First-principles data

With r2SCAN, we obtain for an As substitutional on O in Cs3TeO4F in #215 (sublattice concentration 1/16) a cell spin magnetic moment of 1 μ_B and a maximum site-projected spin moment of 0.313 μ_B. With PBEsol, we obtain for P substituting for C (next to 1 H) in ZnC4H2O4 in C2/c (1 in 16) a cell spin magnetic moment of 1 μ_B and a maximum site-projected spin moment of 0.135 μ_B. Calculations on V substituting for Se (site 2 of 2) in beta-SeO2 in Pmc21 (1 in 8) with r2SCAN-L yield a cell spin magnetic moment of 1 μ_B and a maximum site-projected spin moment of 0.991 μ_B. Calculations on a Cl substitutional on Se (site 1 of 4) in In3Ga3S2Se4 in #156 (sublattice concentration 1/12) with r2SCAN+D3(BJ)-ATM (remark: doubtful) yield a cell spin magnetic moment of 0.368 μ_B and a maximum site-projected spin moment of 0.027 μ_B. Calculations on a neutral Mg monovacancy in K2Mg2Si2O7 in #162 (39 atoms per supercell) with r2SCAN yield a cell spin magnetic moment of 2 μ_B and a maximum site-projected spin moment of 0.220 μ_B. With r2SCAN, we obtain for a Ni substitutional on Co in double perovskite Sr2CoTeO6 (sublattice concentration 1/4) a cell spin magnetic moment of 11 μ_B and a maximum site-projected spin moment of 2.637 μ_B. With SCAN, we obtain for a Rb substitutional on Ra in Ra2ZrSnO6 in #225 (sublattice concentration 1/8) (remark: doubtful) a cell spin magnetic moment of 1 μ_B. Calculations on a Si substitutional on B in Ca2BN2F in #62 (sublattice concentration 1/8) with r2SCAN+rVV10 yield a cell spin magnetic moment of 1 μ_B and a maximum site-projected spin moment of 0.151 μ_B. Calculations on Sn substituting for Sb in LiMnSb in P4/nmm (1 in 8) with LDA (remark: doubtful) yield a cell spin magnetic moment of 0.000 μ_B and a maximum site-projected spin moment of 3.896 μ_B. With HSE06, we obtain for the neutral Tl self-interstitial in MgTlF3 in #221 (40 atoms per supercell) (remark: doubtful) a cell spin magnetic moment of 0.000 μ_B and a maximum site-projected spin moment of 0.000 μ_B. With r2SCAN+D3(BJ)-ATM, we obtain for a Na substitutional on Zr (8-fold site) in Zr3GeO8 in #121 (sublattice concentration 1/6) a cell spin magnetic moment of 3 μ_B and a maximum site-projected spin moment of 0.594 μ_B. Calculations on an O substitutional on F in CsScHgF6 in #149 (16.7% O doping) with WC yield a cell spin magnetic moment of 1 μ_B and a maximum site-projected spin moment of 0.799 μ_B. With LDA+U, we obtain for a Mn substitutional on Nb (3-fold site) in Ba5Nb4O15 in #164 (sublattice concentration 1/4) a cell spin magnetic moment of 2 μ_B and a maximum site-projected spin moment of 2.386 μ_B. Calculations on a Ge substitutional on Mo in α-MoO3 in #62 (25% Ge doping) with rVV10 yield a cell spin magnetic moment of 2 μ_B and a maximum site-projected spin moment of 0.926 μ_B. Calculations on Ga substituting for N in CuBC4N4 in P-43m (1 in 16) with r2SCAN yield a cell spin magnetic moment of 2 μ_B and a maximum site-projected spin moment of 0.801 μ_B. With HSE06, we obtain for a Se substitutional on Cl in UNCl in #129 (25% Se doping) a cell spin magnetic moment of 7 μ_B and a maximum site-projected spin moment of 1.968 μ_B. Calculations on Mn substituting for Mg in MgTi in P4/nmm (1 in 18) with PBEsol (remark: doubtful) yield a cell spin magnetic moment of 3.351 μ_B. With BLYP, we obtain for a Fe substitutional on Ni in Ni2SiO4 in #227 (sublattice concentration 1/8) a cell spin magnetic moment of 18 μ_B and a maximum site-projected spin moment of 3.614 μ_B. With TPSS, we obtain for a S substitutional on Br in Cs3Cl2Br in #164 (sublattice concentration 1/4) a cell spin magnetic moment of 1 μ_B and a maximum site-projected spin moment of 0.851 μ_B. Calculations on Ir substituting for Sn in α-SnS in Pnma (1 in 16) with LDA (remark: doubtful) yield a cell spin magnetic moment of 0.002 μ_B and a maximum site-projected spin moment of 0.000 μ_B. With TASK, we obtain for Ti substituting for Mn in MnPO4 in Pnma (25% Ti) (remark: not the ground state) a cell spin magnetic moment of 13 μ_B and a maximum site-projected spin moment of 4.471 μ_B. Calculations on an Os substitutional on Fe (next to 12 Fe and 2 Si) in Fe2Si in #123 (sublattice concentration 1/16) with PBEsol (remark: doubtful) yield a cell spin magnetic moment of 8 μ_B. With LDA, we obtain for Au substituting for Ti in ramsdellite TiO2 in Pnma (1 in 8) a cell spin magnetic moment of 0.995 μ_B and a maximum site-projected spin moment of 0.348 μ_B. Calculations on a Co substitutional on Au in NaAuO2 in #63 (sublattice concentration 1/8) with r2SCAN+rVV10 yield a cell spin magnetic moment of 2 μ_B and a maximum site-projected spin moment of 1.613 μ_B. With r2SCAN+rVV10, we obtain for a Sb substitutional on Si in SrTiSi2O7 in #63 (sublattice concentration 1/8) a cell spin magnetic moment of 1 μ_B and a maximum site-projected spin moment of 0.184 μ_B. Calculations on a neutral Mg vacancy (site 1 of 2) in MgHg2Te3 in P3m1 (48-atom cell) with PBEsol (remark: doubtful) yield a cell spin magnetic moment of 0.390 μ_B and a maximum site-projected spin moment of 0.036 μ_B. Calculations on a neutral Zn vacancy (next to 3 S and 1 Se) in Hg2Zn2S3Se in Pm (32-atom cell) with PBEsol (remark: doubtful) yield a cell spin magnetic moment of 0.137 μ_B and a maximum site-projected spin moment of 0.039 μ_B. With r2SCAN, we obtain for a neutral P monovacancy (site 1 of 3) in Al7P3As4 in #160 (56 atoms per supercell) (remark: doubtful: the moment doesn't fit the electron count, so bands are partly filled on this k-mesh) a cell spin magnetic moment of 0.778 μ_B and a maximum site-projected spin moment of 0.075 μ_B. Calculations on a neutral H monovacancy (6-fold site) in Fr2MgH4 in #139 (35 atoms per supercell) with r2SCAN yield a cell spin magnetic moment of 1 μ_B and a maximum site-projected spin moment of 0.019 μ_B. With PBEsol, we obtain for a vanadium substitutional on Cd in MgCdHgTe3 in #115 (sublattice concentration 1/4) (remark: doubtful: the moment doesn't fit the electron count, so bands are partly filled on this k-mesh) a cell spin magnetic moment of 2.795 μ_B and a maximum site-projected spin moment of 2.329 μ_B. Calculations on a Ru substitutional on Ti in geikielite (MgTiO3) in #148 (sublattice concentration 1/14) with r2SCAN yield a cell spin magnetic moment of 2 μ_B. With RS-DDH, we obtain for a Li substitutional on Sc in zircon ScVO4 (sublattice concentration 1/6) (remark: doubtful) a cell spin magnetic moment of 2 μ_B.